{"compound": "InGaZnO4 in the amorphous state", "system": "Zn atom (bonded to 4 O; 2.61 Å from the defect) at interstitial H (charge -1; as a hydroxyl; nearest metals Zn at 2.4 Å, Zn at 2.6 Å, In at 2.8 Å, In at 2.8 Å and In at 2.9 Å)", "method": "LAK on r2SCAN geometries", "remark": "such values missed their lab check; a learned potential made the glass; it may ionize in a larger cell; metals trap two of the electrons, and in HSE06 such forms are almost never as stable as charge +1", "⁶⁷Zn C_Q [MHz]": 20.7}
{"compound": "non-crystalline In–Ga–Zn oxide with [In]:[Ga]:[Zn] = 1:1:2", "system": "Zn atom (bonded to 3 O; to 4 O without the defect; 3.16 Å from the defect) at interstitial H (charge +1; as a hydroxyl; nearest metals Zn at 2.3 Å, In at 2.5 Å, Zn at 2.6 Å, In at 2.7 Å and Zn at 3.2 Å)", "method": "HSE06 on r2SCAN geometries", "remark": "such values missed their lab check; a learned potential made the glass", "⁶⁷Zn C_Q [MHz]": 55.7}